{"formula": "Zr-Cu-Zn compound ZrCu4Zn5", "sg": "P4/mmm", "xc": "DFT (r2SCAN)", "mean Bader basin volume (Zr) [Å³]": 16.2, "mean Bader basin volume (Cu) [Å³]": 12.9, "mean Bader basin volume (Zn) [Å³]": 13.6}
{"formula": "potassium silver sulfide K2Ag4S3", "sg": "C2/m", "xc": "DFT (r2SCAN)", "shear modulus [GPa]": 14.7, "Young's modulus [GPa]": 39.0, "Poisson ratio": 0.33, "density [g/cm³]": 4.88, "hydrostatic bulk modulus [GPa]": 37.6, "universal anisotropy index": 0.37}
{"formula": "scandium nickel silicide ScNiSi2", "sg": "Cmcm", "xc": "DFT (r2SCAN)", "quadrupole coupling size (Ni) [MHz]": 3.15, "highest NQR line (Ni) [MHz]": 1.58}
{"formula": "Ti3Pd4Sb4", "sg": "I-42m", "xc": "r2SCAN shifted to the HSE06 gap", "refractive index at long wavelengths": 4.34, "electronic permittivity": 18.8, "refractive index at 589 nm": 4.95, "birefringence at long wavelengths": 0.031, "birefringence at 589 nm": 0.038, "onset of direct absorption at 1 per μm [eV]": 1.34}
{"formula": "thallium copper osmium oxide TlCuOsO5", "sg": "C2/c", "xc": "r2SCAN+U", "sizes of spin moments (with spin-orbit coupling, Cu) [μB]": 0.37}
{"formula": "CoHoB5O10", "sg": "P21/c", "xc": "r2SCAN+U", "other spins edge below the valence band top [eV]": 0.09, "other spins edge above the conduction band bottom [eV]": 2.08}
{"formula": "potassium lithium copper fluoride K2LiCuF6", "sg": "Fm-3m", "xc": "DFT (r2SCAN)", "electron density of states mass [m_e]": 7.8, "effective density of conduction states at 300 K [per cm³]": 5.5e+20, "distance to the next conduction band of its spin [eV]": 0.04, "hole mass [m_e]": 3.7, "hole density of states mass [m_e]": 5.3, "effective density of valence states at 300 K [per cm³]": 3.1e+20}
{"formula": "WNiPt2", "sg": "I4/mmm", "xc": "DFT (r2SCAN)", "formation energy [eV/atom]": -0.24}